Simulation summary

With DFT-PBE, we obtain for CdZnS2 in P3m1 a mass density of 4.355 g/cm³, an average nearest-neighbour interatomic distance of 2.412 Å, an a of 4.008 Å, a lattice parameter c of 6.630 Å and an average of the 4 shortest interatomic distances from the Cd site of 2.531 Å.
Calculations on FeAsO$_4$ (ferric arsenate) in Cmcm, No. 63 with PET-OMat-S (machine-learned potential) yield a shear modulus (VRH average) of 52.11 GPa, an isotropic Young's modulus in the Voigt–Reuss–Hill (VRH) scheme of 129.7 GPa, a ν$_{VRH}$ of 0.245, a longitudinal wave speed c$_L$ in a polycrystal of 5.902 km/s, a S-wave velocity of the polycrystalline material of 3.432 km/s and a Debye temperature from elastic wave velocities of 492.7 K.
Calculations on Mg$_4$GeBr$_4$ in P$\bar{4}$3m, No. 215 with DFT-PBEsol yield a volume per atom of 29.1 A^3/atom.
With PW91, we obtain for Ti$_2$V$_2$Si$_3$Ge in Pm, No. 6 (under uniaxial strain of +2.4% in the [100] direction, other dimensions fixed) an electronic DOS in a window of about ±0.2 eV centered on the Fermi energy of 0.714 states/eV per atom.
Calculations on Ba2HfRuO6 in P4/mmm (+1.6% biaxial strain in the (001) plane) with DFT (r2SCAN) (remark: not the ground state) yield a volume per atom of 14.0 A^3/atom.
With DFT-PBEsol, we obtain for calcite calcium carbonate in R$\bar{3}$c, No. 167 ((0001) biaxial strain, ε = -0.8%) an electron effective mass m* of 1.82 m0.
With PBE+D3, we obtain for InGa$_3$As$_3$Sb in Cm, No. 8 (+4.5% uniaxial strain parallel to [001]) a volume per atom of 26.8 A^3/atom.
With DFT-PBEsol, we obtain for indite (iron thioindate) a mass density of 4.747 g/cm³, an average nearest-neighbour interatomic distance of 2.378 Å, an a of 10.50 Å and an average of the 4 shortest interatomic distances from the Fe site of 2.282 Å. When it is measured, the density is 4.59 g/cm³ (indite, given as specific gravity) and a = 10.618 Å (indite, disordered cation model).
Calculations on rhombohedral BTO ((0001) biaxial strain, ε = -3%) with PBE0 yield a theoretical direct band gap of 4.303 eV. In experiments on unstrained BaTiO3 (tetragonal, P4mm), the smallest direct gap is 3.05 eV (single crystal, 298 K, from k^2 extrapolation, optical absorption edge).
With hybrid DFT (HSE06), we obtain for ZnSiN$_2$ (zinc silicon nitride) in P3m1, No. 156 (at 4.5 GPa) a theoretical bandgap of 1.98 eV.
Calculations on RbFe2Bi2 in I4/mmm (spins alternating (110) planes) with DFT-PBEsol yield a theoretical bandgap of 0.00 eV.
With AM05, we obtain for Ti$_2$N$_2$O in Cmc2$_1$, No. 36 ((010) biaxial strain, ε = +0.75%) (remark: doubtful: the k-points may have missed a band edge, or a crossing of bands) an electron effective mass m* of 0.95 m0.